Computed values

PBE gives Fe3Hf2Tc [P63/mmc] a lattice parameter a of 4.950 Å and a cell parameter along the c axis of 8.315 Å.